First-principles data

[HSE06] bixbyite In2O3 (#206), chlorine at an interstitial site, in the lowest-energy configuration along its migration path (remark: not checked against measurements): relaxation volume (charge -1, Fermi level at the valence band top) = 23.0 Å³, relaxation volume (charge -1, Fermi level at the conduction band bottom) = 17.1 Å³
[r²SCAN] Ru (#194), hydrogen displaced off-center from the ruthenium lattice site: relaxation volume (216-site supercell) = -3.0 Å³, distance from the defect atom to the nearest Ru atom = 1.93 Å, displacement of the H defect atom from the center of its site = 1.40 Å, Bader charge of the H defect atom = -0.18 e
[RPBE] Rh, substitutional gold (remark: the same calculation in PBEsol missed its lab check): relaxation volume = 3.9 Å³, slope of the formation energy with tensile biaxial strain in the (111) plane = -86 meV/%, slope of the formation energy with tensile strain under uniaxial stress along [100] = -23 meV/%
[RPBE] Al, complex of a vacancy and substitutional silicon, in the lowest-energy configuration along its migration path (remark: a rival form or path lies close; the same calculation in PBEsol missed its lab check): relaxation volume = -7.9 Å³
[r²SCAN] GaP, indium on the gallium site, energetically preferred configuration in each charge state (remark: not checked against measurements): relaxation volume (charge 0) = 10.0 Å³, slope of the formation energy with tensile biaxial strain in the (001) plane (charge 0) = -63 meV/%, slope of the formation energy with tensile strain under uniaxial stress along [110] (charge 0) = -31 meV/%
[r²SCAN] alpha-Al2O3 (#167), lithium on the aluminum site, energetically preferred configuration in each charge state (remark: not checked against measurements): relaxation volume (charge -2, Fermi level at the valence band top) = 4.2 Å³, relaxation volume (charge -2, Fermi level at the conduction band bottom) = -11.7 Å³, slope of the formation energy with tensile biaxial strain in the (001) plane (charge -2, Fermi level at the valence band top) = -269 meV/%, slope of the formation energy with tensile strain under uniaxial stress along [100] (charge -2, Fermi level at the valence band top) = -95 meV/%
[r²SCAN] TiSi2 (#63), phosphorus at an interstitial site (remark: a host atom left its site as it relaxed; another form has nearly the same energy): relaxation volume (216-site supercell) = 26.3 Å³, distance from the defect atom to the nearest Si atom = 2.08 Å, Bader charge of the P defect atom = -1.83 e
[r²SCAN] Ge, hydrogen at an interstitial site, energetically preferred configuration in each charge state: relaxation volume (charge -1, Fermi level at the valence band top) = 4.5 Å³, relaxation volume (charge -1, Fermi level at the conduction band bottom) = -2.9 Å³, slope of the formation energy with tensile biaxial strain in the (001) plane (charge -1, Fermi level at the valence band top) = -26 meV/%, slope of the formation energy with tensile strain under uniaxial stress along [110] (charge -1, Fermi level at the valence band top, minimum over orientations) = -14 meV/%, slope of the formation energy with tensile strain under uniaxial stress along [110] (charge -1, Fermi level at the valence band top, maximum over orientations) = -12 meV/%
[r²SCAN] β-Si3N4, osmium on the silicon site, energetically preferred configuration in each charge state (remark: not checked against measurements): relaxation volume (charge 0) = 7.1 Å³, slope of the formation energy with tensile biaxial strain in the (001) plane (charge 0) = -125 meV/%, slope of the formation energy with tensile strain under uniaxial stress along [100] (charge 0, minimum over orientations) = -106 meV/%, slope of the formation energy with tensile strain under uniaxial stress along [100] (charge 0, maximum over orientations) = 14 meV/%
[r²SCAN] diamond cubic Si (Fd-3m), interstitial Sc, in its lowest form at each charge (remark: the spin is unsure): relaxation volume (charge +1, Fermi level at the valence band top) = 13.9 Å³, relaxation volume (charge +1, Fermi level at the conduction band bottom) = 11.1 Å³, slope of the formation energy with tensile biaxial strain in the (001) plane (charge +1, Fermi level at the valence band top) = -107 meV/%, slope of the formation energy with tensile strain under uniaxial stress along [110] (charge +1, Fermi level at the valence band top, minimum over orientations) = -56 meV/%, slope of the formation energy with tensile strain under uniaxial stress along [110] (charge +1, Fermi level at the valence band top, maximum over orientations) = -44 meV/%
[DD-r2SCAN] GaN, titanium on the gallium site, energetically preferred configuration in each charge state (remark: not checked against measurements): relaxation volume (charge 0) = 3.6 Å³, slope of the formation energy with tensile biaxial strain in the (001) plane (charge 0) = -99 meV/%, slope of the formation energy with tensile strain under uniaxial stress along [100] (charge 0, minimum over orientations) = -40 meV/%, slope of the formation energy with tensile strain under uniaxial stress along [100] (charge 0, maximum over orientations) = -20 meV/%
[HSE06] InGaZnO4 (P2/m), N on O's site next to interstitial F, with its cations ordered, in its lowest form at each charge (remark: the pair may not be bound; not checked against measurements): relaxation volume (charge -1, Fermi level at the valence band top) = 8.7 Å³, relaxation volume (charge -1, Fermi level at the conduction band bottom) = 5.0 Å³
[r²SCAN] RuAl (#221), rhenium on the aluminum site: relaxation volume (216-site supercell) = 2.4 Å³, distance from the defect atom to the nearest Ru atom = 2.58 Å, Bader charge of the Re defect atom = 0.28 e
[r²SCAN] TaC (#225), hydrogen at an interstitial site, energetically preferred site, H with 1 neighboring C (remark: rough, from a coarse k-mesh): relaxation volume = 3.4 Å³
[RPBE] Cu (Fm-3m), Mg on Cu's site next to a vacancy of Cu, in the lowest form on its migration path (remark: the same calculation in PBEsol missed its lab check): relaxation volume = 2.0 Å³
[DD-r2SCAN] 4H-SiC, sulfur on the silicon site, energetically preferred configuration in each charge state (remark: not checked against measurements): relaxation volume (charge 0) = 3.9 Å³, slope of the formation energy with tensile biaxial strain in the (001) plane (charge 0) = -183 meV/%, slope of the formation energy with tensile strain under uniaxial stress along [100] (charge 0, minimum over orientations) = -120 meV/%, slope of the formation energy with tensile strain under uniaxial stress along [100] (charge 0, maximum over orientations) = 21 meV/%
[HSEsol] monoclinic ZrO2 (P21/c), Sn on Zr's site, in its lowest form at each charge (remark: not checked against measurements): relaxation volume (charge 0) = -0.3 Å³, slope of the formation energy with tensile biaxial strain in the (001) plane (charge 0) = 38 meV/%, slope of the formation energy with tensile strain under uniaxial stress along [100] (charge 0) = 4 meV/%
[HSEsol] ZnO, complex of nitrogen on the oxygen site and nitrogen on the oxygen site, energetically preferred configuration in each charge state (remark: not checked against measurements): relaxation volume (charge +2, Fermi level at the valence band top) = 12.5 Å³, relaxation volume (charge +2, Fermi level at the conduction band bottom) = 17.2 Å³, slope of the formation energy with tensile biaxial strain in the (001) plane (charge +2, Fermi level at the valence band top) = -150 meV/%, slope of the formation energy with tensile strain under uniaxial stress along [100] (charge +2, Fermi level at the valence band top, minimum over orientations) = -44 meV/%, slope of the formation energy with tensile strain under uniaxial stress along [100] (charge +2, Fermi level at the valence band top, maximum over orientations) = -40 meV/%
[HSE06] diamond (C), substitutional mercury, energetically preferred configuration in each charge state: relaxation volume (charge -1, Fermi level at the valence band top) = 17.0 Å³, relaxation volume (charge -1, Fermi level at the conduction band bottom) = 16.1 Å³, slope of the formation energy with tensile biaxial strain in the (001) plane (charge -1, Fermi level at the valence band top) = -879 meV/%, slope of the formation energy with tensile strain under uniaxial stress along [110] (charge -1, Fermi level at the valence band top, minimum over orientations) = -482 meV/%, slope of the formation energy with tensile strain under uniaxial stress along [110] (charge -1, Fermi level at the valence band top, maximum over orientations) = -387 meV/%
[r²SCAN] Ni2Si (Pnma), Co on Ni's site, the 4c Ni site whose nearest neighbor is Si at 2.29 Å: relaxation volume (192-site supercell) = -0.6 Å³, distance from the defect atom to the nearest Si atom = 2.26 Å, Bader charge of the Co defect atom = -0.45 e
[r²SCAN] HfZrO4 (Pc), Si on Hf's site next to a vacancy of O, an ordered alloy, in its lowest form at each charge (remark: not checked against measurements): relaxation volume (charge 0) = 5.2 Å³, slope of the formation energy with tensile biaxial strain in the (001) plane (charge 0) = -60 meV/%, slope of the formation energy with tensile strain under uniaxial stress along [100] (charge 0) = -42 meV/%
[HSE06] cubic Y2O3 (#206), aluminum at an interstitial site, in the lowest-energy configuration along its migration path (remark: not checked against measurements): relaxation volume (charge +3, Fermi level at the valence band top) = 16.7 Å³, relaxation volume (charge +3, Fermi level at the conduction band bottom) = 30.6 Å³
[DD-r2SCAN] monoclinic HfO2, arsenic on the hafnium site, energetically preferred configuration in each charge state (remark: not checked against measurements): relaxation volume (charge +1, Fermi level at the valence band top) = -4.4 Å³, relaxation volume (charge +1, Fermi level at the conduction band bottom) = -3.1 Å³, slope of the formation energy with tensile biaxial strain in the (001) plane (charge +1, Fermi level at the valence band top) = 262 meV/%, slope of the formation energy with tensile strain under uniaxial stress along [100] (charge +1, Fermi level at the valence band top) = 73 meV/%
[HSE06] low quartz (SiO2), fluorine at an interstitial site, energetically preferred configuration in each charge state (remark: not checked against measurements): relaxation volume (charge -1, Fermi level at the valence band top) = 29.5 Å³, relaxation volume (charge -1, Fermi level at the conduction band bottom) = 12.7 Å³, slope of the formation energy with tensile biaxial strain in the (001) plane (charge -1, Fermi level at the valence band top) = -112 meV/%, slope of the formation energy with tensile strain under uniaxial stress along [100] (charge -1, Fermi level at the valence band top, minimum over orientations) = -102 meV/%, slope of the formation energy with tensile strain under uniaxial stress along [100] (charge -1, Fermi level at the valence band top, maximum over orientations) = -25 meV/%